amorphous In-Ga-Zn oxide (In:Ga:Zn = 5:1:3), O atom (bonded to 3 In and 1 Zn; 2.98 Å from the defect) at interstitial H (charge -1; as H on metal; nearest metals Zn at 1.7 Å, In at 2.0 Å, In at 3.0 Å, Zn at 3.1 Å and In at 3.5 Å)
functional: r2SCAN
remark: not checked against measurements; a learned potential made the glass; usually not the lowest form at this charge; without the cell's charged background, about 0.2 eV higher per unit of positive charge; with the core hole its sign may differ
initial-state contribution to the O 1s binding energy shift from the average over O atoms in the defect-free film: -0.24 eV
defect-induced initial-state shift in the O 1s binding energy of the same atom: -0.09 eV

hexafluoroacetylacetone (enol) adsorbed on a free monolayer of MoS2, molecularly adsorbed at 0.72 per nm²
functional: RPBE-D3//r2SCAN+rVV10
remark: not checked against measurements
adsorption energy, negative when adsorption is favourable: -0.45 eV

aluminum nitride (AlN), defect pair of hydrogen in an interstitial position and substitutional boron on the aluminum site, charge -1, Cs symmetry, local vibrational mode: the 5th highest of 5, mostly of atoms other than the defect's H and B, in a phonon gap
functional: r2SCAN
remark: its lab check passed, but had no case like this
harmonic vibrational wavenumber: 592 1/cm

gas-phase dissociative electron attachment e⁻ + GeH3Me → GeH2Me⁻ + H
functional: PBE0-D3(BJ)//ωB97X-D3(BJ)
remark: not checked against measurements
reaction threshold energy from thermochemistry at 0 K: 2.14 eV

initially clean amorphous Al<sub>2</sub>O<sub>3</sub> after adsorption of 5.4 HCl/nm², removal of one surface atom as AlCl3(g), simulation cell with a 1.11 nm² cross-section parallel to the surface
functional: r2SCAN+rVV10
remark: not checked against measurements; a rebuilt layer, which a real surface needn't reach; an upper bound; one patch of a glass that a learned potential made
lowest-energy removal cost among the sites examined, any ligands taken off the surface: 2.99 eV

sinoite (disilicon dinitride oxide), lithium diffusing interstitially, path: the lowest for long-range travel along one line, charge +1
functional: r2SCAN
remark: it may have changed its form; not checked against measurements
E<sub>m</sub>(ΔV/V<sub>0</sub> = +1.5%, hydrostatic strain): 0.096 eV

clean amorphous HfO<sub>2</sub> surface, reaction Hf* + 2 Al(CH3)3(g) → [2 Al in Hf's place, with 2 CH3 adsorbed]* + Hf(CH3)4(g) at a top Hf atom (originally bonded to 5 O), simulation cell with a 1.19 nm² cross-section parallel to the surface
functional: rev-vdW-DF2//r2SCAN+rVV10
remark: not checked against measurements; one patch of a glass that a learned potential made; the new atom lies far from the old one's site
reaction energy of the conversion: -0.87 eV

4-layer-thick WSe<sub>2</sub> sheet with an AbA-BcB-CaC-AbA stacking arrangement, sites labeled bottom to top, uppercase for anions, external vertical electric field D/ε0, upward taken as positive, frozen geometry
functional: HSE06 on r2SCAN+rVV10 geometries
remark: not checked against measurements
clamped-ion out-of-plane polarizability per unit area over ε_0 (derivative of the potential step with respect to the field): 22.02 Å